Calculated properties

r2SCAN predicts that Al7Cr in Fm-3m, No. 225 has a Vzz(Cr) of 0.00 ×10²¹ V/m².
r2SCAN+rVV10 predicts that CrFr4Po4 in I-42m, No. 121 has a Vzz(Fr) of 10.5 ×10²¹ V/m², a quadrupole asymmetry parameter for francium of 0.26, a Vzz(Cr) of -0.197 ×10²¹ V/m², a quadrupole asymmetry parameter for chromium of 0.02, an absolute value of eQV_zz/h at the chromium nucleus of 0.716 MHz and a highest zero-field quadrupole resonance frequency of the Cr nuclei of 0.358 MHz.